DFT results

Within HSE06 on r2SCAN+rVV10 geometries, zinc blende AlN with Ca on 25% of the cation sites and Si on 25% of the cation sites (stress-free, one quasi-random Al24Ca12Si12N48 cell) (remark: not checked against measurements) is found to have an energy relative to the wurtzite phase of 121.5 meV per formula unit. rocksalt-structured Al₀.₇₅Sc₀.₂₅N with substitutional Gd at a cation fraction of 12.5% (stress-free, one quasi-random Al30Sc12Gd6N48 cell) was studied in HSE06 on r2SCAN+rVV10 geometries (remark: the same calculation in r2SCAN+rVV10 missed its lab check), where its energy relative to the wurtzite phase equals 225.0 meV per formula unit. Within HSE06 on r2SCAN+rVV10 geometries, Zn/Mo co-doped rocksalt AlN with 6.25% Zn and 2.08% Mo on the cation sites (stress-free, one quasi-random Al44Zn3MoN48 cell) (remark: the same calculation in r2SCAN+rVV10 missed its lab check) is found to have an energy relative to the wurtzite phase of 309.3 meV per formula unit. Within DFT-LDA, sphalerite-type GaN with Sc occupying 20.8% of the cation sublattice (stress-free, one quasi-random Ga38Sc10N48 cell) (remark: not checked against measurements) is found to have an energy relative to the wurtzite phase of 38.1 meV per formula unit. Within r2SCAN meta-GGA, sphalerite-type Al₀.₇₅Sc₀.₂₅N with Gd occupying 8.33% of the cation sublattice (stress-free, one quasi-random Al32Sc12Gd4N48 cell) (remark: not checked against measurements) is found to have an energy relative to the wurtzite phase of 113.2 meV per formula unit. rocksalt-structured Al₀.₈₃Sc₀.₁₇N with substitutional Lu at a cation fraction of 8.33% (stress-free, one quasi-random Al36Sc8Lu4N48 cell) was studied in DFT-LDA (remark: the same calculation in r2SCAN+rVV10 missed its lab check), where its energy relative to the wurtzite phase equals 103.5 meV per formula unit. Within r2SCAN meta-GGA, strontium and zirconium co-doped zinc blende GaN, 8.33 at.% Sr and 8.33 at.% Zr on the cation sublattice (stress-free, one quasi-random Ga40Sr4Zr4N48 cell) (remark: not checked against measurements) is found to have an energy relative to the wurtzite phase of 29.7 meV per formula unit. Within r2SCAN meta-GGA, Be-doped zincblende Al₀.₇₅Sc₀.₂₅N (18.8% cation substitution) with charge-compensating vacancies on 6.25% of the N sites (stress-free, one quasi-random Al27Sc12Be9N45 cell) (remark: not checked against measurements) is found to have an energy relative to the wurtzite phase of 84.0 meV per formula unit. rocksalt-structured AlN with substitutional La at a cation fraction of 8.33% (stress-free, one quasi-random Al44La4N48 cell) was studied in r2SCAN+rVV10 (remark: this method missed its lab check), where its energy relative to the wurtzite phase equals 487.9 meV per formula unit. Within r2SCAN+rVV10, sphalerite-type AlN with In occupying 16.7% of the cation sublattice (stress-free, one quasi-random Al40In8N48 cell) (remark: not checked against measurements) is found to have an energy relative to the wurtzite phase of 52.7 meV per formula unit. rock salt ZnO with uncompensated vacancies on 4.17% of the O sites (stress-free, Zn48O46 cell) was studied in r2SCAN+rVV10 (remark: this method missed its lab check), where its energy relative to the wurtzite phase equals 182.2 meV per formula unit. layered hexagonal (held flat) GaN with Hf on 12.5% of the cation sites and compensating vacancies on 4.17% of the cation sites (stress-free, one quasi-random Ga40Hf6N48 cell) was studied in DFT (PBEsol) (remark: not checked against measurements), where its energy relative to the wurtzite phase equals 287.6 meV per formula unit.